DFT results

Formula  Space group  Case  Functional  Remark  Maximum zone-center phonon frequency (no LO-TO splitting) [cm⁻¹]
Nb2MoAu  Fm-3m  -  r2SCAN  without LO-TO splitting  204
Sc3Pd2Ni  P4/mmm  -3% axial strain along [110] at fixed cross-section  HSE06  without LO-TO splitting  271
alpha-CF4  -  under 4 GPa  LDA  without LO-TO splitting  1304
BaMgAu  P-6m2  -  HSE06  without LO-TO splitting  210
GeSi5C5Sn  P3m1  under 20 GPa  GFN1-xTB (tight binding)  without LO-TO splitting  949
Mo4ZnC2P  P-6m2  -  MACE-MPA-0 (machine-learned potential)  without LO-TO splitting  402
MgLaScCd  F-43m  +1% uniaxial strain along [100]  PBEsol  without LO-TO splitting  215
RaCaSe2  R-3m  -  HSE06  without LO-TO splitting  198
Cd2Hg2ZnS5  R3m  -0.75% biaxial strain in the (0001) plane  PBEsol  without LO-TO splitting  323
HfZr3Cl8  R3m  -  HSE06+D3  without LO-TO splitting  349
NbSi2  Cmcm  ε_biax = -1.2% in the (001) plane  MACE-MPA-0 (machine-learned potential)  without LO-TO splitting  369
Ti3Al3Si2C4  P-3m1  -  PET-OMat-S (machine-learned potential)  without LO-TO splitting  698
RaMgPH  P3m1  -1% biaxial strain in the (0001) plane  HSE06  without LO-TO splitting  1035
In4AsPSb2  I-4  +1% uniaxial strain along [001]  MACE-MPA-0+D3(BJ) (machine-learned potential)  without LO-TO splitting  310
elpasolite Cs2KCuF6  -  ε_biax = -0.8% in the (111) plane  r2SCAN  without LO-TO splitting  494
Ag2BiAsO6  C2  -  PBEsol  without LO-TO splitting  607
K3Cl2Br  P-3m1  -  r2SCAN  without LO-TO splitting  180
Al2InGa2As5  Cm  ε_biax = +1.2% in the (010) plane  r2SCAN  without LO-TO splitting  354
Ta5Al  Cmmm  -  HISS  without LO-TO splitting  309
Y3RuNi2  P4/mmm  -  PBEsol  without LO-TO splitting  204
RuPtGa2  P4/mmm  -  HSE06  without LO-TO splitting  235
CdBe3S3Se  Pmm2  -  LDA  without LO-TO splitting  622
MgLu3O  Pm-3m  +3% biaxial strain in the (111) plane  HISS  without LO-TO splitting  310
CsAlSe3  Cc  -  PET-OMAD-S (machine-learned potential)  without LO-TO splitting  392